DFT results

RPBE//rev-vdW-DF2 run on rhodium (211) substrate carrying an adsorbed layer of atomic fluorine, surface cell area 1.07 nm² finished: average formation energy per adsorbate at a coverage of 16.9 nm⁻², relative to gas-phase F2 = -1.90 eV